DFT results

Crystal, Symmetry, Theory, Result
Na3PS4, #31, r2SCAN+rVV10, lowest optical phonon frequency at Γ 28 cm-1; maximum phonon frequency ω_max at Γ (with NAC) 582 cm-1; average frequency of the IR-active modes 191 cm-1
TlAlSe2, I4/mcm, r2SCAN+rVV10, lowest optical phonon frequency at Γ 11 cm-1; maximum phonon frequency ω_max at Γ (with NAC) 407 cm-1
GaN, -, r2SCAN+rVV10, lowest optical phonon frequency at Γ 141 cm-1; maximum phonon frequency ω_max at Γ (with NAC) 745 cm-1; average frequency of the IR-active modes 550 cm-1